Calculated properties

Formula & Symmetry & Case & Functional & Result \\
\hline
O2 Ti1 & Fd-3m, #227 & -1.2% (001) biaxial strain & GFN1-xTB (tight binding) & strain energy 1.098 meV atom⁻¹; average in-plane stress (σxx + σyy)/2 (tensile > 0) -0.698 GPa \\
CoFe & Cmmm & +1% uniaxial strain along [001], other dimensions held & MEAM (force field) & strain energy 1.402 meV atom⁻¹; σ (uniaxial, tension positive) 3.885 GPa \\
S2 Se2 Si1 Sn1 & C2, #5 & +4.5% (001) biaxial strain, out-of-plane dimension fixed & DFT-PBEsol & strain energy 14.22 meV atom⁻¹; average in-plane stress (σxx + σyy)/2 (tensile > 0) 1.731 GPa \\
Mg1 O3 Si1 & R3c, #161 & -2.4% [1-100] uniaxial strain, lateral dimensions fixed & PBE+D3(BJ) & strain energy 7.592 meV atom⁻¹; σ (uniaxial, tension positive) -12.13 GPa \\